wurtzite ZnO, complex formed by F substituting for O and Ag substituting for Zn, charge +1, spin 1/2, about Cs symmetry, nucleus: F with 3 Zn at 2.08 to 2.11 Å, part of the defect, 2.58 Å from the atom with the most spin; PBEsol on HSE06 geometries (remark: in a test radical the isotropic part was over 25% off the all-electron value); isotropic ¹⁹F hyperfine coupling a -4.95 MHz; axial ¹⁹F hyperfine coupling b (A∥ = a + 2b) 3.45 MHz